cubic SiC (F4̄3m), (110) antiphase domain boundary with a lateral shift, after in-plane rigid-body translation from the ideal structure, repeat period 30 Å
functional: TASK on r²SCAN geometries
remark: not checked against measurements; a shift away from the gap comes only from the repetition; not converged with the faults' spacing
theoretical bandgap narrowing: 0.077 eV
valence band maximum relative to that of the perfect crystal: 0.162 eV
E_CBM − E_CBM(perfect crystal): 0.085 eV